## Si₂H₆ on Si(100)-(2×1) with each dimer atom capped by a single H, associative (non-dissociative) adsorption at 0.85 nm⁻²
r²SCAN+rVV10 results
shortest nonbonded distance from Si of the adsorbed species to H of the substrate surface: 2.81 Å
largest Si-Si bond length change upon adsorption: 0.014 Å
largest change in Si-H bond length on adsorption: 0.004 Å